low-density a-InGaZnO4 model with ρ = 5.53 g·cm⁻³, In atom (bonded to 5 O; 3.40 Å from the defect) at interstitial H (charge -1; as H on metal; nearest metals Zn at 1.6 Å, Zn at 2.0 Å, Zn at 2.6 Å, Ga at 3.1 Å and Ga at 3.2 Å) / LAK on r2SCAN geometries (remark: such values missed their lab check, which had only other elements; a learned potential made the glass; usually not the lowest form at this charge) / indium-115 quadrupolar coupling C_Q 116 MHz